{"compound": "Bi2Sb2SeSTe4", "space_group": "Cm", "system": "sheet, 1 layer", "method": "LDA", "remark": "doubtful", "ionization potential [eV]": 5.89}
{"compound": "quartz (SiO2)", "space_group": "P3121", "system": "(0001) surface, 7.3-Å-thick slab", "method": "r2SCAN", "ionization potential [eV]": 8.86, "experiment": "SiO2 (amorphous): ionisation energy = 9.4 eV"}
{"compound": "MnBi2S4", "space_group": "R-3m", "system": "sheet, 1 layer", "method": "rev-vdW-DF2", "ionization potential [eV]": 5.75}
{"compound": "GaAl2N3", "space_group": "Imm2", "system": "(010) surface, 4.7 Å film", "method": "PBEsol", "ionization potential [eV]": 5.39}